Computed values

Within vdW-DF-cx, the Cr_V defect in O2V(R) (12.5% Cr doping) is found to have a density of states within about 0.4 eV of the Fermi energy of 0.507 states/eV per atom, a spin polarization P close to the Fermi level of 79.90 %, a total spin magnetic moment of the cell of 8.941 μ_B and a highest spin moment of any atom of 2.443 μ_B. Within rSCAN, C3N2NbZr4 (space group Imm2, #44) is found to have a density of states within about 0.4 eV of the Fermi energy of 0.278 states/eV per atom. Within PBEsol, Si substituting for Al in Nb4AlC3 (space group P63/mmc) (25% Si) is found to have a density of states within about 0.4 eV of the Fermi energy of 0.340 states/eV per atom. Within r²SCAN+rVV10, the Cd_Ga defect (next to 3 Ge and 1 Se) in Ga2GeSe (space group R3m, #160) (on 1 of 32 sublattice sites) is found to have a density of states within about 0.4 eV of the Fermi energy of 0.146 states/eV per atom. The neutral V_Mg defect (site 2 of 3) in LiMg7 (space group P-6m2, #187) (+0.5% biaxial strain in the (0001) plane, 48-atom supercell) was studied in TPSS, where its density of states within about 0.4 eV of the Fermi energy equals 0.407 states/eV per atom. Within PBEsol, the neutral Si_W defect (next to 2 Ge and 8 Si) in GeSi3W2 (space group Pm, #6) (24-atom simulation cell) is found to have a density of states within about 0.4 eV of the Fermi energy of 0.303 states/eV per atom. The As_Ge defect (next to 4 Si) in Ge3Si2Sn (space group P3m1, #156) (on 1 of 12 sublattice sites) was studied in PBE, where its density of states within about 0.4 eV of the Fermi energy equals 0.160 states/eV per atom. Within PBEsol, MgZn2-type Fe2Sc is found to have a density of states within about 0.4 eV of the Fermi energy of 0.951 states/eV per atom, a spin polarization P close to the Fermi level of 2.89 % and a highest spin moment of any atom of 1.476 μ_B. Within PBE, a neutral C vacancy in Ge3Si2C (space group Imm2) (30-atom cell) is found to have a density of states within about 0.4 eV of the Fermi energy of 0.195 states/eV per atom. Ga substituting for Si in Cr3Si (space group Pm-3n) (1 in 8) was studied in optB86b-vdW, where its density of states within about 0.4 eV of the Fermi energy equals 0.685 states/eV per atom. The Te_As defect in pyrite-type As2Si (space group Pa-3, #205) (on 1 of 16 sublattice sites) was studied in r2SCAN, where its density of states within about 0.4 eV of the Fermi energy equals 0.175 states/eV per atom. Within PBEsol, Te8WZr (space group P422, #89) is found to have a density of states within about 0.4 eV of the Fermi energy of 0.337 states/eV per atom.